Computed values

CsInF3 (R-3); r²SCAN; ΔEf -2.74 eV per atom
tetragonal Sn2AgMgSr (No. 119); PBEsol; ΔEf -0.46 eV per atom